crystal	space group	system	theory	remark	result	experiment
hexagonal Na3Bi	P63/mmc	neutral Na vacancy (11-fold site), 24-atom cell	DFT-HSE06	doubtful: a missing or small moment may come from starting with too little spin, or none	net spin magnetic moment per cell 0.000 Bohr magnetons; maximum spin magnetic moment on a single atom 0.005 Bohr magnetons	-
VHf₃N₄	R3̄m	-	RPBE	-	D(E) averaged from about 0.4 eV below to about 0.4 eV above E_F 0.446 states/eV per atom	-
CrHf₂CN₂	I4mm	-	PET-OMat-S (machine-learned potential)	-	mean atomic volume 11.3 Å³ per atom	-
ZrHfCN	P4/mmm	neutral V_Zr center, calculated in a cell of 32 atoms	optB86b-vdW	-	D(E) averaged from about 0.4 eV below to about 0.4 eV above E_F 0.230 states/eV per atom	-
Ge₃Si₅	R3m	-	HSE06@PBE	-	calculated maximum gap around the Fermi energy 1.121 eV; calculated electronic gap between occupied and empty levels 1.121 eV	-
InY₂N₃	P3̄m1	neutral Y_In center, 24-atom simulation cell, with respect to the elemental phases	WC	doubtful: it includes the strain energy of another functional's geometry	formation energy -3.87 eV	-
FeSb₃ skutterudite	-	neutral V_Sb center, iron-rich, 32 atoms/cell	PET-OMat-S (machine-learned potential)	-	formation energy 2.13 eV	-
TiHfSi₄	Amm2	neutral Ti_Si center (site 1 of 4), 30-atom simulation cell, with respect to the elemental phases	AM05	doubtful: it includes the strain energy of another functional's geometry	formation energy -0.05 eV	-
Ti₂LaKO₆	I4̄2m	-	DFT-PBEsol	doubtful	directionally averaged hole effective mass (harmonic mean) 1.159 m_0	-
WMoB4	R3m	-	DFT-PBE	-	D(E) averaged from about 0.4 eV below to about 0.4 eV above E_F 0.278 states/eV per atom	-
Zn4TeSe3	P-43m	-	MACE-MPA-0 (machine-learned potential)	-	formation enthalpy -0.64 eV atom⁻¹	-
Sn₂Si₃Ge₅	Imm2	P_Ge center (next to 4 Si), dopant: P, 10%	DFT-PBE	-	unit cell dimension a 4.173 angstrom; lattice constant b 20.65 angstrom; cell length c 5.725 angstrom; mean dopant-site bond length (CN = 4) 2.397 angstrom; relative variation of the volume per atom -0.935 %	-
L12 Pd₃Ti	Pm3̄m	Hf_Ti center, 1 out of 8	DFT-PBEsol	-	unit cell dimension a 3.880 angstrom; mean dopant-site bond length (CN = 12) 2.771 angstrom; relative variation of the volume per atom 0.870 %	-
GaSe	-	atomically thin sheet	DFT-HSE06	-	electron affinity χ 3.55 eV	-
B2 MnNi(110) surface	Pm3̄m	thickness t = 12.2 Å	DFT-PBE	doubtful: it includes the strain energy of another functional's geometry	specific surface energy 1.70 J/m^2	-
W2AlN	P63/mmc	(10-10) surface, 12.3 Å film	PET-MAD-S 1.6 (machine-learned potential)	-	specific surface energy 2.88 J/m^2	-
LiSi₂N₃(110) surface	Cmc2₁	thickness t = 4.6 Å	PET-OMAD-S (machine-learned potential)	-	specific surface energy 1.74 J/m^2	-
Ti₂PbSrO₆	Fm3̄m	-	DFT-PBEsol	-	polycrystalline shear modulus in the Voigt-Reuss-Hill approximation 107.4 GPa; Hill-averaged Young's modulus 270.5 GPa; maximum zone-centre phonon frequency ω_max of the modelled cell 813.3 1/cm; Poisson's ratio (Voigt–Reuss–Hill average) 0.260; aggregate compressional wave velocity V_P 6.993 km s⁻¹; polycrystalline transverse sound velocity 3.985 km s⁻¹	-
MoWS₂Se₂	Pm	atomically thin sheet, 2-layer slab	DFT-r2SCAN	doubtful	electron affinity χ 4.99 eV	-
SnGe(112̄0) surface	R3̄m	H-terminated 4.4 Å slab	DFT-PBE	-	nucleus-to-nucleus film thickness excluding hydrogen atoms 2.281 angstrom; closest contact distance among atoms other than hydrogen 2.473 angstrom	-
hexagonal-diamond Ge	P63/mmc	(0001) surface, 9.9 Å film, hydrogen-capped	HSE03	-	calculated E_g (direct) 0.775 eV	-
Nb₂Si₃C₅	Cm	neutral V_Si center (site 2 of 2), 30-atom simulation cell, with respect to the elemental phases	PET-OMat-S (machine-learned potential)	-	formation energy 2.20 eV	-
AgLi₂P	P6₃/mmc	-	DFT-r2SCAN	-	D(E) averaged from about 0.2 eV below to about 0.2 eV above E_F 0.056 states/eV per atom	-
AlN(001) surface	Fm3̄m	thickness t = 8.1 Å	PBEsol+D3	-	calculated electronic band gap 3.56 eV	bulk AlN (phase not stated): band gap = 6.2 eV (298 K, second group's measurement, ±0.1 eV, optical absorption)
pyrite-type PdSe₂(110) surface	-	thickness t = 9.0 Å	DFT-r2SCAN	-	D(E) averaged from about 0.2 eV below to about 0.2 eV above E_F 0.520 states/eV per atom	-
β-V₂Mn₂O₇(110) surface	-	thickness t = 10.2 Å	DFT-PBE	-	maximum spin magnetic moment on a single atom 3.912 Bohr magnetons	-
InPN2	P3m1	sheet, 2 layers	PBE+D3(BJ)	doubtful	electron work function 4.81 eV	-
SnPb2SiCGe3	Amm2	(010) surface, 8.3 Å film	DFT-PBEsol	-	electron work function 4.29 eV	-
SnSi₂Ge₃	P3m1	B_Si center (site 2 of 2), 1 out of 8	PET-MAD-S 1.6 (machine-learned potential)	-	energy of substitution 0.97 eV	-
Ni2Cu3	I4/mmm	(110) surface, 3.5 Å film	DFT-PBE	doubtful: it includes the strain energy of another functional's geometry	specific surface energy 2.11 J/m^2	-
SnGeSi₈C₁₀	P1	-	GFN1-xTB (tight binding)	-	mean atomic volume 11.5 Å³ per atom	-
D019 Al₃Y(0001) surface	P6₃/mmc	thickness t = 6.8 Å	DFT-PBEsol	-	D(E) averaged from about 0.2 eV below to about 0.2 eV above E_F 0.468 states/eV per atom	-